Relaxed structures from a DFT study of Te on Si's site at the perfect 60° dislocation in Si (Fd-3m)

They can include metastable forms and reference structures, such as a clean host or a free molecule. Learned potentials proposed many of the starting structures, and made any amorphous part.

The defect in the dipole's cell (Si575Te, charge +2), relaxed in r2SCAN:
576
Lattice="18.2425 -18.9558 -1.0481 21.6862 18.9558 0.6063 0 0 15.3992" pbc="T T T"
Si 23.809 -0.401 -0.192
Si 25.958 0.453 -0.248
Si 17.626 -2.763 -0.062
Si 19.826 -16.201 0.012
Si 22.112 -15.402 0.025
Si 22.262 -5.925 0.048
Si 15.476 -3.599 0.007
Si 22.103 -3.558 -0.037
Si 24.314 -2.737 -0.021
Si 15.483 -15.432 0.073
Si 15.634 -13.08 0.138
Si 22.275 -13.034 0.073
Si 24.549 -12.273 0.112
Si 17.843 -12.249 0.092
Si 17.89 -9.889 0.108
Si 24.593 -9.879 0.108
Si 20.103 -9.085 0.083
Si 13.499 -6.835 0.147
Si 20.049 -6.721 0.05
Si 26.837 -6.658 0.119
Si 15.641 -5.952 0.088
Si 29.075 -3.33 0.122
Si 11.301 -3.178 0.144
Si 13.539 -9.154 0.177
Si 26.849 -9.083 0.167
Si 29.091 -5.78 0.181
Si 11.338 -9.885 0.346
Si 10.894 -0.93 0.333
Si 32.228 -0.41 0.348
Si 31.514 -2.697 0.352
Si 9.13 -6.14 0.484
Si 38.806 -0.43 0.514
Si 34.488 0.402 0.54
Si 6.915 -6.779 0.606
Si 9.146 -3.854 0.59
Si 34.941 2.737 0.724
Si 4.994 -2.745 0.758
Si 28.71 1.01 0.828
Si 30.774 3.834 0.873
Si 33.022 6.76 0.882
Si 5.438 -0.41 0.972
Si 7.712 0.311 1.041
Si 1.153 0.413 0.975
Si 30.8 6.129 1.004
Si 8.402 2.62 1.135
Si 28.596 9.872 1.142
Si 28.594 3.219 1.317
Si 10.842 3.288 1.342
Si 10.841 5.741 1.296
Si 26.434 6.82 1.33
Si 13.088 9.056 1.314
Si 26.398 9.14 1.306
Si 24.304 13.069 1.349
Si 17.675 5.91 1.43
Si 24.292 5.94 1.385
Si 13.094 6.63 1.359
Si 19.886 6.707 1.427
Si 19.837 9.07 1.399
Si 15.344 9.855 1.375
Si 22.047 9.876 1.374
Si 15.396 12.249 1.374
Si 22.099 12.236 1.396
Si 17.669 13.011 1.414
Si 24.461 15.42 1.42
Si 15.62 2.723 1.493
Si 22.304 2.748 1.535
Si 17.828 3.544 1.511
Si 24.453 3.586 1.459
Si 17.843 15.378 1.463
Si 20.126 16.184 1.477
Si 13.975 -0.458 1.674
Si 20.535 -0.415 1.72
Si 27.124 -0.35 1.736
Si 16.113 0.387 1.661
Si 22.713 0.407 1.729
Si 18.763 -15.397 1.948
Si 18.753 -3.57 1.879
Si 25.536 -3.506 1.942
Si 14.377 -2.808 1.927
Si 20.938 -2.762 1.867
Si 16.527 -16.238 1.973
Si 18.932 -13.037 2.005
Si 21.171 -12.237 1.998
Si 21.22 -9.869 2.007
Si 16.796 -9.1 2.039
Si 23.459 -9.082 2.023
Si 16.737 -6.745 2.013
Si 23.418 -6.702 1.985
Si 18.922 -5.93 1.968
Si 25.654 -5.89 2.022
Si 12.365 -3.907 2.048
Si 27.791 -2.637 1.993
Si 14.578 -12.265 2.073
Si 14.609 -9.926 2.1
Si 27.974 -9.925 2.111
Si 30.231 -6.626 2.134
Si 12.437 -6.189 2.124
Si 32.521 -5.895 2.248
Si 10.238 -9.162 2.308
Si 32.658 -3.508 2.289
Si 10.231 -6.861 2.369
Si 35.002 -2.776 2.352
Si 35.521 -0.449 2.437
Te 30.992 0.625 2.423
Si 8.127 -2.949 2.549
Si 37.786 0.38 2.454
Si 5.866 -5.96 2.554
Si 5.941 -3.634 2.651
Si 33.985 3.606 2.687
Si 10.848 -0.898 2.777
Si 31.736 3.098 2.816
Si 34.05 5.947 2.787
Si 2.194 -0.398 2.901
Si 4.482 0.406 2.939
Si 8.57 -0.668 2.961
Si 4.955 2.743 2.997
Si 29.711 6.833 2.98
Si 29.698 9.137 3.038
Si 7.301 3.465 3.062
Si 7.42 5.855 3.094
Si 27.547 6.055 3.239
Si 9.709 6.596 3.198
Si 11.963 9.895 3.22
Si 25.307 9.938 3.223
Si 12.149 2.623 3.322
Si 14.285 5.874 3.304
Si 16.52 6.688 3.343
Si 23.187 6.727 3.312
Si 16.484 9.067 3.309
Si 23.137 9.082 3.291
Si 18.722 9.855 3.325
Si 18.778 12.223 3.337
Si 25.346 12.264 3.259
Si 21.017 13.026 3.332
Si 25.545 2.798 3.403
Si 14.395 3.492 3.382
Si 21.171 3.559 3.441
Si 27.63 3.727 3.376
Si 21.004 5.917 3.358
Si 21.196 15.386 3.392
Si 23.437 16.221 3.373
Si 12.691 0.305 3.503
Si 18.989 2.746 3.457
Si 17.221 -0.425 3.627
Si 19.385 0.4 3.618
Si 23.918 -0.395 3.675
Si 26.085 0.493 3.668
Si 22.106 -3.555 3.813
Si 17.635 -2.767 3.794
Si 24.324 -2.741 3.838
Si 19.825 -16.196 3.863
Si 15.491 -15.422 3.911
Si 22.108 -15.393 3.873
Si 22.274 -13.027 3.922
Si 17.849 -12.246 3.939
Si 20.104 -9.083 3.931
Si 20.051 -6.719 3.897
Si 15.643 -5.955 3.943
Si 22.264 -5.922 3.896
Si 15.488 -3.601 3.852
Si 11.223 -2.998 3.857
Si 15.639 -13.069 3.98
Si 24.548 -12.266 3.959
Si 17.892 -9.887 3.957
Si 24.594 -9.873 3.957
Si 26.852 -9.077 4.016
Si 26.841 -6.65 3.97
Si 29.098 -5.769 4.032
Si 29.084 -3.313 3.992
Si 13.548 -9.179 4.058
Si 13.515 -6.869 4.052
Si 11.341 -9.896 4.202
Si 31.536 -2.68 4.215
Si 9.138 -6.095 4.321
Si 6.924 -6.752 4.447
Si 9.137 -3.797 4.414
Si 38.812 -0.435 4.372
Si 34.539 0.412 4.372
Si 32.302 -0.415 4.474
Si 5.018 -2.746 4.624
Si 34.952 2.747 4.593
Si 1.139 0.419 4.82
Si 30.78 3.822 4.847
Si 33.02 6.751 4.75
Si 5.539 -0.422 4.862
Si 30.8 6.121 4.877
Si 7.882 0.29 4.978
Si 8.435 2.626 4.995
Si 28.599 9.895 4.986
Si 26.419 6.863 5.126
Si 26.393 9.174 5.124
Si 10.858 3.296 5.2
Si 10.848 5.746 5.15
Si 24.293 5.944 5.232
Si 13.098 6.632 5.21
Si 13.09 9.057 5.165
Si 15.346 9.853 5.226
Si 22.048 9.877 5.224
Si 15.399 12.245 5.228
Si 22.101 12.237 5.248
Si 24.309 13.067 5.209
Si 15.609 2.723 5.34
Si 28.704 2.974 5.323
Si 24.439 3.589 5.32
Si 17.672 5.906 5.281
Si 19.884 6.705 5.28
Si 19.837 9.07 5.251
Si 17.671 13.007 5.266
Si 17.846 15.371 5.321
Si 24.476 15.42 5.283
Si 20.125 16.181 5.328
Si 22.294 2.752 5.377
Si 17.824 3.539 5.361
Si 13.843 -0.503 5.496
Si 16.009 0.376 5.495
Si 22.71 0.411 5.543
Si 20.547 -0.417 5.551
Si 18.76 -3.572 5.732
Si 20.942 -2.762 5.717
Si 27.248 -0.327 5.66
Si 16.521 -16.231 5.825
Si 18.761 -15.398 5.8
Si 23.416 -6.706 5.836
Si 18.932 -5.93 5.819
Si 12.293 -3.737 5.811
Si 25.536 -3.513 5.795
Si 14.38 -2.81 5.764
Si 18.93 -13.039 5.857
Si 14.603 -12.27 5.93
Si 21.17 -12.239 5.85
Si 21.218 -9.871 5.858
Si 16.805 -9.093 5.89
Si 23.457 -9.086 5.873
Si 16.748 -6.739 5.864
Si 12.389 -6.061 5.941
Si 25.652 -5.895 5.875
Si 27.784 -2.644 5.861
Si 14.634 -9.944 5.96
Si 27.975 -9.919 5.961
Si 30.233 -6.619 5.988
Si 32.525 -5.89 6.099
Si 10.241 -9.14 6.15
Si 10.223 -6.837 6.209
Si 32.667 -3.5 6.158
Si 35.011 -2.77 6.206
Si 35.523 -0.442 6.31
Si 37.792 0.385 6.309
Si 31.387 0.669 6.303
Si 5.883 -5.955 6.409
Si 8.188 -2.949 6.422
Si 29.097 0.872 6.392
Si 5.985 -3.625 6.515
Si 34.017 3.636 6.556
Si 34.082 5.961 6.642
Si 2.173 -0.394 6.732
Si 4.441 0.418 6.749
Si 31.835 2.951 6.673
Si 4.954 2.749 6.838
Si 29.701 6.866 6.829
Si 8.77 -0.725 6.919
Si 7.301 3.48 6.902
Si 7.419 5.866 6.939
Si 29.7 9.164 6.882
Si 27.499 6.179 7.05
Si 9.709 6.603 7.046
Si 27.559 3.895 7.121
Si 23.141 9.086 7.142
Si 11.965 9.9 7.07
Si 25.322 9.919 7.08
Si 25.363 12.255 7.113
Si 12.152 2.592 7.18
Si 25.55 2.793 7.244
Si 14.392 3.482 7.236
Si 14.282 5.867 7.157
Si 21.011 5.915 7.208
Si 16.516 6.683 7.193
Si 23.194 6.732 7.161
Si 16.482 9.063 7.159
Si 18.719 9.853 7.175
Si 18.775 12.22 7.189
Si 21.013 13.024 7.182
Si 21.189 15.383 7.242
Si 23.423 16.226 7.216
Si 18.99 2.746 7.306
Si 21.172 3.556 7.292
Si 17.216 -0.421 7.441
Si 12.754 0.279 7.425
Si 19.391 0.399 7.445
Si 23.818 -0.405 7.506
Si 25.956 0.444 7.483
Si 17.627 -2.761 7.637
Si 19.829 -16.2 7.716
Si 22.113 -15.401 7.725
Si 20.049 -6.723 7.75
Si 22.261 -5.927 7.748
Si 15.477 -3.597 7.707
Si 22.103 -3.563 7.663
Si 24.311 -2.741 7.681
Si 15.494 -15.429 7.776
Si 15.643 -13.078 7.841
Si 22.276 -13.033 7.773
Si 24.55 -12.271 7.812
Si 17.849 -12.247 7.792
Si 17.893 -9.888 7.809
Si 24.595 -9.877 7.808
Si 20.104 -9.085 7.783
Si 13.502 -6.829 7.846
Si 26.843 -6.653 7.821
Si 15.643 -5.949 7.787
Si 29.096 -3.312 7.839
Si 11.3 -3.177 7.843
Si 13.544 -9.146 7.878
Si 26.851 -9.078 7.867
Si 29.097 -5.766 7.886
Si 11.344 -9.873 8.046
Si 10.893 -0.929 8.032
Si 31.538 -2.64 8.064
Si 9.13 -6.138 8.183
Si 38.819 -0.432 8.234
Si 32.248 -0.338 8.202
Si 34.518 0.401 8.241
Si 6.914 -6.775 8.306
Si 9.146 -3.853 8.289
Si 34.965 2.735 8.443
Si 4.993 -2.745 8.458
Si 30.793 3.856 8.615
Si 33.028 6.778 8.587
Si 5.435 -0.41 8.672
Si 7.71 0.31 8.74
Si 1.161 0.412 8.683
Si 30.813 6.141 8.706
Si 29.043 0.914 8.846
Si 8.401 2.619 8.834
Si 28.595 9.876 8.843
Si 28.637 3.164 9.012
Si 10.842 3.288 9.041
Si 10.841 5.741 8.995
Si 26.426 6.834 9.019
Si 13.089 9.055 9.014
Si 26.394 9.15 8.999
Si 24.303 13.072 9.047
Si 17.675 5.91 9.13
Si 24.29 5.94 9.085
Si 13.094 6.63 9.058
Si 19.886 6.709 9.126
Si 19.837 9.071 9.099
Si 15.345 9.852 9.075
Si 22.047 9.878 9.073
Si 15.399 12.246 9.081
Si 22.099 12.237 9.096
Si 17.672 13.01 9.118
Si 24.46 15.422 9.12
Si 15.621 2.723 9.192
Si 22.298 2.748 9.231
Si 17.828 3.545 9.21
Si 24.444 3.586 9.159
Si 17.848 15.376 9.179
Si 20.13 16.183 9.183
Si 13.976 -0.457 9.374
Si 20.528 -0.417 9.416
Si 27.178 -0.303 9.424
Si 16.115 0.388 9.36
Si 22.7 0.405 9.416
Si 18.753 -3.57 9.578
Si 25.539 -3.504 9.637
Si 14.378 -2.806 9.626
Si 20.937 -2.763 9.564
Si 16.53 -16.238 9.679
Si 18.764 -15.398 9.652
Si 18.932 -13.038 9.706
Si 21.171 -12.238 9.699
Si 21.22 -9.871 9.707
Si 16.798 -9.096 9.738
Si 23.458 -9.083 9.723
Si 16.738 -6.743 9.713
Si 23.418 -6.704 9.684
Si 18.923 -5.929 9.667
Si 25.653 -5.888 9.72
Si 12.365 -3.905 9.748
Si 27.78 -2.614 9.691
Si 14.581 -12.258 9.771
Si 14.615 -9.922 9.798
Si 27.974 -9.926 9.81
Si 30.231 -6.628 9.834
Si 12.438 -6.187 9.824
Si 32.52 -5.89 9.948
Si 10.238 -9.156 10.007
Si 32.646 -3.504 9.991
Si 31.158 0.717 9.99
Si 10.232 -6.856 10.069
Si 34.992 -2.767 10.055
Si 8.128 -2.949 10.249
Si 35.514 -0.438 10.156
Si 37.78 0.381 10.167
Si 5.866 -5.959 10.254
Si 5.941 -3.633 10.352
Si 33.961 3.62 10.376
Si 10.848 -0.897 10.476
Si 31.759 2.939 10.47
Si 34.061 5.949 10.48
Si 2.195 -0.399 10.611
Si 4.482 0.406 10.643
Si 8.57 -0.668 10.661
Si 4.955 2.743 10.699
Si 29.714 6.84 10.675
Si 29.699 9.142 10.738
Si 7.301 3.464 10.762
Si 7.42 5.855 10.794
Si 27.541 6.078 10.92
Si 9.709 6.595 10.897
Si 11.963 9.895 10.919
Si 25.305 9.944 10.919
Si 12.149 2.623 11.021
Si 27.617 3.758 11.015
Si 14.286 5.874 11.004
Si 16.52 6.687 11.043
Si 23.185 6.732 11.009
Si 16.484 9.066 11.01
Si 23.136 9.086 10.991
Si 18.723 9.854 11.026
Si 18.779 12.221 11.041
Si 25.345 12.268 10.958
Si 21.018 13.026 11.033
Si 25.544 2.801 11.096
Si 14.396 3.491 11.082
Si 21.169 3.56 11.137
Si 21.003 5.917 11.057
Si 21.198 15.386 11.097
Si 23.439 16.22 11.077
Si 12.692 0.305 11.202
Si 18.988 2.746 11.157
Si 17.22 -0.424 11.328
Si 19.384 0.4 11.317
Si 26.054 0.483 11.327
Si 23.898 -0.398 11.359
Si 22.103 -3.559 11.51
Si 17.635 -2.767 11.493
Si 24.317 -2.744 11.529
Si 19.824 -16.197 11.567
Si 15.471 -15.43 11.608
Si 22.107 -15.395 11.575
Si 22.273 -13.029 11.623
Si 17.843 -12.251 11.639
Si 20.102 -9.086 11.631
Si 20.048 -6.722 11.596
Si 15.643 -5.955 11.642
Si 22.261 -5.926 11.594
Si 15.488 -3.601 11.551
Si 11.223 -2.997 11.557
Si 15.633 -13.076 11.676
Si 24.546 -12.268 11.66
Si 17.889 -9.891 11.656
Si 24.592 -9.876 11.656
Si 26.848 -9.081 11.714
Si 26.837 -6.656 11.667
Si 29.089 -5.774 11.726
Si 29.078 -3.325 11.668
Si 13.548 -9.179 11.756
Si 13.515 -6.869 11.751
Si 11.341 -9.895 11.899
Si 31.5 -2.649 11.892
Si 32.067 -0.317 11.913
Si 9.139 -6.094 12.022
Si 34.404 0.409 12.036
Si 6.925 -6.751 12.148
Si 9.138 -3.796 12.114
Si 38.803 -0.434 12.082
Si 5.02 -2.746 12.325
Si 34.929 2.732 12.264
Si 33.019 6.753 12.438
Si 1.133 0.419 12.527
Si 30.806 3.805 12.465
Si 5.542 -0.422 12.563
Si 30.805 6.101 12.561
Si 7.884 0.29 12.678
Si 8.435 2.626 12.695
Si 28.6 9.896 12.686
Si 10.848 5.745 12.85
Si 26.415 6.875 12.812
Si 26.391 9.183 12.821
Si 28.697 3.042 12.948
Si 10.858 3.296 12.9
Si 24.291 5.953 12.929
Si 13.098 6.631 12.909
Si 13.09 9.055 12.864
Si 15.345 9.852 12.926
Si 22.048 9.877 12.925
Si 15.397 12.244 12.925
Si 22.102 12.237 12.948
Si 24.311 13.064 12.911
Si 15.609 2.723 13.04
Si 24.439 3.599 13.008
Si 17.672 5.906 12.982
Si 19.885 6.703 12.981
Si 19.838 9.068 12.952
Si 17.669 13.009 12.966
Si 17.84 15.375 13.018
Si 24.479 15.418 12.985
Si 20.121 16.181 13.03
Si 22.294 2.754 13.074
Si 17.824 3.538 13.062
Si 13.843 -0.503 13.197
Si 16.01 0.375 13.195
Si 22.708 0.413 13.236
Si 20.545 -0.416 13.254
Si 27.188 -0.358 13.297
Si 18.759 -3.572 13.432
Si 20.942 -2.762 13.414
Si 16.505 -16.234 13.519
Si 18.75 -15.402 13.5
Si 23.411 -6.71 13.534
Si 18.931 -5.931 13.518
Si 12.293 -3.737 13.511
Si 25.527 -3.521 13.488
Si 14.38 -2.811 13.464
Si 27.773 -2.659 13.536
Si 18.924 -13.042 13.556
Si 14.595 -12.275 13.625
Si 21.166 -12.242 13.55
Si 21.215 -9.874 13.558
Si 16.802 -9.096 13.589
Si 23.454 -9.089 13.573
Si 16.746 -6.741 13.564
Si 12.39 -6.062 13.64
Si 25.646 -5.901 13.572
Si 14.629 -9.949 13.658
Si 27.974 -9.921 13.659
Si 30.229 -6.624 13.679
Si 10.244 -9.141 13.848
Si 32.518 -5.887 13.792
Si 32.646 -3.496 13.816
Si 10.224 -6.838 13.909
Si 34.988 -2.766 13.896
Si 31.325 0.671 13.904
Si 29.031 0.901 13.883
Si 35.445 -0.427 13.962
Si 37.743 0.385 14.002
Si 5.884 -5.956 14.109
Si 8.189 -2.949 14.123
Si 5.986 -3.626 14.216
Si 33.998 3.627 14.229
Si 31.811 2.936 14.327
Si 34.072 5.953 14.331
Si 2.176 -0.395 14.432
Si 4.444 0.418 14.45
Si 4.955 2.748 14.539
Si 29.708 6.86 14.511
Si 8.772 -0.726 14.619
Si 7.302 3.479 14.602
Si 7.419 5.865 14.639
Si 29.704 9.16 14.58
Si 27.496 6.205 14.739
Si 9.709 6.602 14.746
Si 27.56 3.927 14.776
Si 23.142 9.087 14.842
Si 11.963 9.898 14.768
Si 25.325 9.914 14.784
Si 25.365 12.25 14.817
Si 12.151 2.592 14.88
Si 25.553 2.811 14.931
Si 14.392 3.481 14.936
Si 14.282 5.866 14.857
Si 21.012 5.914 14.91
Si 16.516 6.683 14.894
Si 23.195 6.733 14.861
Si 16.481 9.063 14.859
Si 18.719 9.852 14.875
Si 18.775 12.219 14.887
Si 21.013 13.022 14.882
Si 21.189 15.382 14.94
Si 23.424 16.224 14.916
Si 18.992 2.746 15.006
Si 21.177 3.554 14.993
Si 17.217 -0.421 15.143
Si 12.754 0.279 15.125
Si 19.393 0.399 15.148
